We ran r2SCAN on ZrZn3 (I4/mmm, No. 139) (lattice fixed to that of ZrAl3) and found that its density of states within about 0.2 eV of the Fermi level is 0.684 states/eV per atom.

We ran PBE on ordered Sn1.5Ge0.5SiN4 (Pm, No. 6) (+0.5% (100) biaxial strain) (remark: doubtful) and found that its hole mass (harmonic mean over directions) is 2.010 m_e.